Crystal, Space group, Method, Result
RhPt5Ge2, No. 8, r2SCAN, theoretical density 16.85 g cm⁻³; cohesive energy (E_coh) 5.53 eV per atom; Fermi-level density of states 0.686 per eV per atom
CeCoSi2, Cmcm, r2SCAN, theoretical density 6.38 g cm⁻³; formation energy ΔEcp relative to the most competing phases -16 meV per atom; cohesive energy (E_coh) 5.24 eV per atom; Fermi-level density of states 0.80 per eV per atom